DFT results

A (001)-oriented film of ZrCr₂S₄ (around 11 Å in thickness, indices relative to the ordered structure's axes, outermost S exchanged for Se) was studied in PBEsol, where its calculated energy gap equals 0.00 eV.
Within r²SCAN+D3(BJ), orthorhombic SbAs₃ (Fdd2) is found to have a calculated energy gap of 0.00 eV.
Within PBEsol, hexagonal BiAgSr (P6₃mc) (remark: doubtful: the gap is so narrow that the bands may be crossed or inverted) is found to have a calculated energy gap of 0.02 eV.
triclinic CrBaP₂O₇ (P-1) was studied in HSE06, where its calculated energy gap equals 4.34 eV.
The (010) surface of Ti2Ta2Zn (Fmmm) (6.5 Å film) was studied in HSE06, where its calculated energy gap equals 0.00 eV.
Within rev-vdW-DF2, the (001) surface of TaPt (Pmma) (9.9 Å film) is found to have a calculated energy gap of 0.00 eV. When bulk TaPt (phase not stated) is measured, the band gap is 0 eV (a metal, no gap).
A (11-20) slab of trigonal AlInSbAs (P3m1) (thickness t = 17.3 Å) was studied in HSE06, where its calculated energy gap equals 1.19 eV.
Within PBEsol, LiInSe2 (I41/amd) is found to have a calculated energy gap of 0.33 eV. As measured, LiInSe2 (orthorhombic, Pna21) has a band gap of 2.86 eV (direct).
The (10-11) surface of Ti2In2N (R-3m) (8.1 Å film) was studied in HISS, where its calculated energy gap equals 0.00 eV.
Within HSE06, a (100) slab of tetragonal InPd₂Pu₂ (P4/mbm) (thickness t = 11.1 Å) (remark: not the ground state) is found to have a calculated energy gap of 0.00 eV.
The (101) surface of Ba4CaF10 (I4/m) (10.2 Å film) was studied in HISS+SOC, where its calculated energy gap equals 8.31 eV.
orthorhombic ZnGeO₃ (Pnma) was studied in HSEsol, where its calculated energy gap equals 3.95 eV.
Within PBEsol, triclinic Bi₃Sb₂Se₂ (P-1) is found to have a calculated energy gap of 0.00 eV.
Within HSE06, orthorhombic AuRbS₂ (Cmcm) is found to have a calculated energy gap of 2.06 eV.
orthorhombic CuCo₃Nb₂ (Ama2) was studied in vdW-DF2, where its calculated energy gap equals 0.00 eV.
The (110) surface of Fe4NiAl5 (P4/mmm) (6.1 Å film) was studied in BEEF-vdW, where its calculated energy gap equals 0.00 eV.